Calculated properties

- As dangling bond backed by one each of As, Ga and In, with an S atom added, near the interface of Al<sub>2</sub>O<sub>3</sub> on As-terminated In<sub>0.5</sub>Ga<sub>0.5</sub>As(001), interface 1 (Al<sub>2</sub>O<sub>3</sub> on the upper As-terminated In<sub>0.5</sub>Ga<sub>0.5</sub>As(001) face), 0.9 Å into the In<sub>0.5</sub>Ga<sub>0.5</sub>As: r2SCAN (remark: one site in one model; shallow levels aren't counted; a lower structure may be missing; the passivant also bonds to other atoms) q (E<sub>VBM</sub> ≤ E<sub>F</sub> ≤ E<sub>CBM</sub>, In<sub>0.5</sub>Ga<sub>0.5</sub>As) -1 e